DFT results

According to HSE06, a V_As–F pair near the Al2O3/In0.5Ga0.5As(001) heterointerface, cation-terminated substrate (4.9 Å from interface 1 into the In0.5Ga0.5As, whose upper (001) face is cation-terminated and abuts Al2O3) (remark: one site in one model; includes a wider rearrangement of the stack; this method missed its lab check) has an ε(+2/0) − E_VBM, In0.5Ga0.5As of 0.42 eV.